Al5C3N [#186], (10-10) biaxial strain, ε = -3% | r²SCAN+D3(BJ)-ATM | average high-frequency dielectric constant 6.412 | zero-frequency electronic refractive index (directional average) 2.532